Calculated properties

When ordered MnSi0.5Ge0.5 (space group P21) (under biaxial strain of +1.6% in the (001) plane) is calculated with r2SCAN meta-GGA (remark: doubtful), the volume is 13 Å³/atom. When intermetallic Ag12CuIn3 (space group P4/mmm) (-2.4% strain applied along the [110] axis) is calculated with DFT (PBEsol), the volume is 17 Å³/atom. When In2Ga2PSb3 (space group R-3m) is calculated with SevenNet-0 (machine-learned potential), the volume is 25 Å³/atom. When In2Ga3P4As (space group Cm) is calculated with HSE06 hybrid DFT, the volume is 23 Å³/atom. When Y2ScInN4 (yttrium scandium indium nitride) (space group Pmmm) is calculated with PET-OMat-S (machine-learned potential), the volume is 14 Å³/atom. We ran rev-vdW-DF2 on Zr2TaTe6 (zirconium tantalum telluride) (space group C2/m) and found that its volume is 29 Å³/atom. When intermetallic La3Cu4Sn4 (space group I-43m) is calculated with DFT (PBEsol), the volume is 23 Å³/atom. When intermetallic CoPtCu5 (space group Cm) is calculated with DFT (PBEsol), the volume is 12 Å³/atom.